Calculated properties

With optB88-vdW, we obtain for Cu substituting for Ir in RuIrNi2Al4 [R-3m] (1 in 4) a density of states N(E) averaged over approximately EF ± 0.4 eV of 0.442 states/eV per atom.